Simulation summary

When a free-standing (101) film of 4 cation layers cut from polar orthorhombic (Pca21) ZrO2 (polar axis c, with 1 × (F⁻ added on the positive face and O replaced by F on the negative face) per 37 Å² cell) is calculated with r2SCAN+rVV10 (remark: not checked against measurements), the average bond length in cation layer 1 from the positive polar surface is 2.062 Å, the average bond length in cation layer 2 from the positive polar surface is 2.153 Å, the average bond length in cation layer 3 from the positive polar surface is 2.153 Å and the average bond length in cation layer 4 from the positive polar surface is 2.058 Å. When a free-standing (001) film of 6 cation layers cut from tetragonal (P42/nmc) Hf0.5Zr0.5O2 (indexed on a 3.6 × 3.6 × 5.2 Å cell, Hf and Zr in alternate planes, with 3 H2O taken up on each face per 26 Å² cell) is calculated with r2SCAN+rVV10 (remark: not checked against measurements; the film left that phase as it relaxed, and what it became depends on the search), the average bond length d$_{avg}$ in cation layer 1 from the surface (mean of both sides of the slab) is 2.139 Å, the average bond length d$_{avg}$ in cation layer 2 from the surface (mean of both sides of the slab) is 2.140 Å and the average bond length d$_{avg}$ in cation layer 3 from the surface (mean of both sides of the slab) is 2.133 Å. We ran r2SCAN+rVV10 on a t-HfO$_2$ (100) slab in vacuum (P42/nmc, 12 cation layers) (indexed on a 3.6 × 3.6 × 5.2 Å cell, bare) (remark: not checked against measurements; it may have no barrier to the lower form; only metastable) and found that its mean cation–anion bond length in cation layer 1 (numbered from the higher-vacuum-level side) is 2.127 Å, its mean cation–anion bond length in cation layer 2 (numbered from the higher-vacuum-level side) is 2.124 Å, its mean cation–anion bond length in cation layer 3 (numbered from the higher-vacuum-level side) is 2.164 Å, its mean cation–anion bond length in cation layer 4 (numbered from the higher-vacuum-level side) is 2.141 Å, its mean cation–anion bond length in cation layer 5 (numbered from the higher-vacuum-level side) is 2.150 Å and its mean cation–anion bond length in cation layer 6 (numbered from the higher-vacuum-level side) is 2.139 Å. When a free-standing (0001) film of 4 cation layers cut from layered hexagonal (P63/mmc) AlN (indexed on a 3.3 × 3.3 × 4.1 Å cell, bare) is calculated with r2SCAN+rVV10 (remark: not checked against measurements), the average bond length d$_{avg}$ in cation layer 1 from the surface (mean of both sides of the slab) is 1.922 Å and the average bond length d$_{avg}$ in cation layer 2 from the surface (mean of both sides of the slab) is 1.945 Å.